r²SCAN predicts that the (110) surface of Ir7Al (Fm-3m) has a workfunction of 4.92 eV. r²SCAN gives Mo<sub>8</sub>O<sub>48</sub>OsSc<sub>15</sub> (20-1) (Fmm2) (remark: may be polar) an E<sub>surf</sub> of 0.85 J/m². r2SCAN+rVV10 predicts that Ca<sub>3</sub>MoO<sub>6</sub> (R3) has a shear modulus μ of 56 GPa and a Young's modulus of elasticity of 144 GPa. r²SCAN gives Pr<sub>2</sub>Pt<sub>3</sub> (001) (Cmce) an E<sub>surf</sub> of 1.27 J/m². r²SCAN gives Cu8Nb8O23 (Pm) (no spin) a mean atomic volume of 14.1 Å³ per atom. r²SCAN gives H<sub>6</sub>MnNaSr (331) (F-43m) (remark: may be polar) an E<sub>surf</sub> of 0.50 J/m². the study of doping limits (r2SCAN+rVV10, against HSE06's band edges) predicts that SiS (Cmc21) has a p-type pinning level E<sub>pin</sub> − E<sub>VBM</sub> of -1.45 eV. r²SCAN predicts that Mg<sub>2</sub>PtSi<sub>2</sub> (C2/m) has a formation energy of the most stable exchange antisite pair of 0.75 eV. r2SCAN+rVV10 predicts that B<sub>7</sub>F<sub>56</sub>InSn<sub>16</sub> (Cm) has a magnetic moment of 0.00 μB per atom. r²SCAN gives Bi<sub>6</sub>NpO<sub>12</sub> (14-50) (R-3) an E<sub>surf</sub> of 0.30 J/m². r²SCAN predicts that PPd<sub>8</sub>Si<sub>2</sub> (C2/m) has a calculated VBM–CBM gap of 0.00 eV. r²SCAN gives Cu<sub>4</sub>SiSr (Cmmm) a mean formation energy of a set of vacancies of 1.07 eV. PBEsol gives MgZnGe (P4/nmm) a ΔE<sub>f</sub> of -0.12 eV atom⁻¹. r2SCAN+rVV10 predicts that Na<sub>3</sub>O<sub>12</sub>Os<sub>4</sub> (Im-3) has a mean atomic volume of 11.2 Å³ per atom. r2SCAN+rVV10 gives O<sub>7</sub>Si<sub>2</sub>Ti<sub>2</sub> (C2/m) a shear modulus μ of 75 GPa and a Young's modulus of elasticity of 198 GPa. r²SCAN predicts that Lu31BiO32(O2)16 (Cm) has a magnetic moment of 0.00 μB per atom. r²SCAN predicts that BaHf<sub>7</sub>O<sub>16</sub>Ru (P1) has a ΔE<sub>f</sub> of -3.38 eV atom⁻¹. LDA gives a helium interstitial defect in BHf<sub>3</sub>N<sub>2</sub> (Immm) a He binding energy (one added atom) of -4.03 eV, a relaxation volume of one He interstitial of 5.5 Å^3 and a change in total magnetization of the cell upon insertion of one He atom of 0.00 μ_B. RPBE gives dicobalt germanide (100) (Pnma) a workfunction of 4.42 eV. HSE06 predicts that BiCuW2O8 (P-1) has a magnetic moment of 0.00 μB per atom. r²SCAN predicts that AsCuSe (Pnma) has a density of 5.62 g/cm³, a ΔE vs. competing phases of -33 meV/atom, a cohesive energy E<sub>c</sub> of 3.27 eV atom⁻¹ and a density of states at the Fermi energy of 0.09 per eV per atom. When AsCuSe (Pbcn) is measured, the density is 5.5 g/cm³ (single crystal, measured density). r2SCAN+U+rVV10 gives cobalt(II) metaphosphate (100) (C2/c) an E<sub>surf</sub> of 0.96 J/m². r²SCAN predicts that GaNb<sub>36</sub>Si<sub>23</sub> (Pmm2) has a ΔE<sub>f</sub> of -0.70 eV atom⁻¹. r2SCAN+rVV10 predicts that Cu2CrS4 (P-42m) has a calculated VBM–CBM gap of 0.38 eV. the study of a defect (r2SCAN+rVV10, against HSE06's band edges) predicts that a bromine interstitial defect in carbon dioxide (Pa-3) has a formation energy of the defect with the Fermi level at mid-gap, under growth conditions that favour it of 3.60 eV and a midgap interstitial formation energy E<sub>form</sub> relative to the elemental phase of 2.52 eV. r²SCAN gives O<sub>11</sub>P<sub>2</sub>W<sub>2</sub> (P2<sub>1</sub>/m) a mean atomic volume of 12.9 Å³ per atom. r²SCAN gives AsO<sub>3</sub>Sc (R3m) a mean atomic volume of 14.6 Å³ per atom. r²SCAN gives the (021) surface of MgPtZn (Cmcm) a workfunction of 3.92 eV. r²SCAN gives AlB<sub>2</sub>BiO<sub>6</sub> (C2) a calculated minimum direct band gap of 5.09 eV. r2SCAN+rVV10 predicts that a neutral Se vacancy in orthorhombic Sb2Se3 (Pnma) has a change in net spin moment caused by a single vacancy of 0.00 μ_B. r2SCAN+rVV10 predicts that In<sub>3</sub>Mg<sub>5</sub> (Fmmm) has a mean atomic volume of 22.3 Å³ per atom. r2SCAN+rVV10 gives Br<sub>2</sub>Cl<sub>4</sub>K<sub>2</sub>Te (I4/m) a ΔE<sub>f</sub> of -1.40 eV atom⁻¹.